According to HSE06, orthorhombic Si2Te in #63 (pressurized to 2 GPa) has a theoretical band gap of 0.00 eV.
According to MN15, monoclinic In3AlGaSb5 in #8 has a theoretical band gap of 1.24 eV.
According to HSE06, CaAgO2 in P4/mmm has a theoretical band gap of 0.00 eV.
According to GW (G₀W₀@r2SCAN), cubic InCdF3 in #221 (fixed InZnF3 cell) has a theoretical band gap of 4.97 eV.
According to r2SCAN+SOC, Ta4ZrNbW2Co4 in Amm2 (+1.5% biaxial strain in the (001) plane, other dimensions held) has a theoretical band gap of 0.00 eV.
At the B3PW91 level, monoclinic Mg3Te2S in #8 shows a theoretical band gap of 2.93 eV.
According to HSE06, orthorhombic Cd4S3Se in #25 has a theoretical band gap of 1.84 eV.
At the PBEsol level, bct silicon in #139 (remark: doubtful: the gap is so narrow that the bands may be crossed or inverted) shows a theoretical band gap of 0.14 eV. Experiment gives Si (phase not stated) a band gap of 1.12 eV (near room temperature).
According to HSEsol, trigonal barium disilicide in #164 ((0001) biaxial strain, ε∥ = +1.5%, ε⊥ = 0) has a theoretical band gap of 0.00 eV. When unstrained BaSi2 (Pnma) is measured, the band gap is 1.3 eV.
According to HSE03, rhombohedral Mo2GaC in #160 has a theoretical band gap of 0.00 eV. Experimentally, Mo2GaC (MAX phase, P63/mmc) has a band gap of 0 eV (a metal, no gap).
At the AM05 level, tetragonal MnAgZnIn in #99 (under uniaxial strain of -2.25% in the [110] direction) shows a theoretical band gap of 0.00 eV.
At the PBEsol level, tetragonal Ga2Se3 (gallium(III) selenide) in #109 (under biaxial strain of +1.2% in the (001) plane) shows a theoretical band gap of 1.72 eV. In experiments on unstrained Ga2Se3 (β, Cc), the band gap is 2.04 eV (77 K, indirect, electroabsorption).
At the PBEsol+DMFT level, trigonal HfTiSe2Te2 in #156 (under biaxial strain of -2% in the (0001) plane) shows a theoretical band gap of 0.00 eV.
At the PBEsol level, tetragonal Mn2FePb in #123 shows a theoretical band gap of 0.00 eV.
According to HISS, HgPb3S3Se in R3m has a theoretical band gap of 1.15 eV.
At the r2SCAN+D3(BJ) level, cubic Ca3AlN in #221 shows a theoretical band gap of 0.00 eV.
According to BEEF-vdW, trigonal InGa3N3As in #156 (fixed InAl3N3As cell) has a theoretical band gap of 0.00 eV.
According to HSE06+D3(BJ), orthorhombic SiS (silicon monosulfide) in #36 has a theoretical band gap of 0.71 eV.
According to HSE06, PdInSb in P3m1 has a theoretical band gap of 0.00 eV.
At the HSE06 level, tetragonal Sr4Mn4Sn3Ge in #107 (remark: not the ground state) shows a theoretical band gap of 0.00 eV.
At the LDA level, RhPt2Zn in Cmmm (-3% biaxial strain in the (001) plane) shows a theoretical band gap of 0.00 eV.
At the HSE06 level, GaAlN2 in Pmmn shows a theoretical band gap of 3.52 eV.
At the HISS level, trigonal Sc2CH2 in #164 (fixed Sc2CF2 cell) shows a theoretical band gap of 0.67 eV.
At the r2SCAN0 level, tetragonal Cd2Zn3S5 in #119 shows a theoretical band gap of 3.64 eV.